## W2FeNaO8 (P2/c)
r2SCAN+U results
bulk modulus B: 100 GPa

## Zn2SiO4 phase III
G0W0 with spin-orbit coupling results
computed bandgap: 5.76 eV
observed: Zn2SiO4 (willemite, R-3): band gap = 5.4 eV

## Al3ErBaSiO3N4 (P6_3mc)
r2SCANh results
calculated density: 5.35 g/cm3
signed distance to the hull of all other phases (positive above): 19 meV/atom

## Tl6TeS2 (P31m)
DFT (r2SCAN) results
high-frequency dielectric constant ε∞: 12.85

## LaMoN3 (C2/c)
MPB, on r2SCAN with the gap of HSE06 results
shortest wavelength with anomalous dispersion in a waveguide: 697 nm

## Zn5Ni6Y3 (Immm), (001) facet, NSP calculation
DFT (r2SCAN) results
vacuum work function: 3.42 eV

## Pd3Ta2Se8 (Pbam), temperature: 300, carriers: holes, doping: 19
AMSET, without screening, in r2SCAN with spin-orbit coupling results
hole mobility at 300 K (AMSET): 23 cm²/Vs
Seebeck coefficient calculated with AMSET at 300 K and a hole concentration of 10¹⁹ cm⁻³: 396 μV K⁻¹
p-type PF_max (AMSET, 300 K): 7.1 μW/(cm K²)

## CsRbO2 (P-62m)
r2SCAN+rVV10 results
computed bandgap: 2.55 eV

## AlCdSbS (R3m), (01-18) facet
r2SCAN+rVV10 results
E_surf: 0.68 J/m²

## HgAg2SiTe2Se2 (C2), (100) facet
DFT (r2SCAN) results
IP: 4.94 eV

## Hf3TiN4 (Pm-3m)
DFT (r2SCAN) results
V/N: 11.2 Å³/atom

## Sc3Pd4Ge4 (Immm), (001) surface
r2SCAN+rVV10 results
E_surf: 1.63 J/m²